Computed values

## Sr2BaO3 (P-3m1)
DFT (PBEsol) results
computed Eg^dir: 2.654 eV